| compound | symmetry | system | theory | result |
|---|---|---|---|---|
| Ba3Rh7B2 | C2/m | neutral Rh vacancy (6-fold site), 36-atom cell | r²SCAN | N(E) within ~0.4 eV of E_F 0.725 states/eV per atom |
| Au9CuIn2 | P4/mmm | - | r²SCAN | N(E) within ~0.4 eV of E_F 0.306 states/eV per atom |
| K2SnBr4 | C2/m, No. 12 | (001) face, 15.7 Å film | PET-OMat-S (machine-learned potential) | surface energy per unit area 0.1 J/m2 |
| PtNi2Cu3 | R-3m, No. 166 | (0001) face, 6.3 Å film | r²SCAN | work function φ 5.0 eV |